First-principles data

PBEsol + Landauer transport run on Ag solute at the Cu Σ5(310)[001] STGB (fcc), Cu-site substitution, solute areal density 4.95 nm⁻² (remark: the same calculation in r2SCAN missed its lab check on pure metals' clean boundaries) finished: solute-induced increase in specific grain boundary resistance = 0.034 fΩ m², specific resistance = 0.186 fΩ m², mean electron reflectivity = 17.6 %, area-normalized Landauer conductance = 0.9462 ×10¹⁵ S/m²
r2SCAN + Landauer transport run on C at the (10-11)[1-210] symmetric tilt grain boundary in hcp Ru, interstitial solute, areal density 2.53 nm⁻² (remark: this method missed its lab check on pure metals' clean boundaries; may not be converged) finished: solute-induced increase in specific grain boundary resistance = 0.176 fΩ m², specific resistance = 0.460 fΩ m², mean electron reflectivity = 42.8 %, area-normalized Landauer conductance = 0.9292 ×10¹⁵ S/m²
r2SCAN + Landauer transport run on O-decorated Σ3(110) twist GB in bcc-Mo, interstitial solute, areal density 4.75 nm⁻² (remark: this method missed its lab check on pure metals' clean boundaries; may not be converged) finished: solute-induced increase in specific grain boundary resistance = 0.42 fΩ m², specific resistance = 1.18 fΩ m², mean electron reflectivity = 57.7 %, area-normalized Landauer conductance = 0.4893 ×10¹⁵ S/m²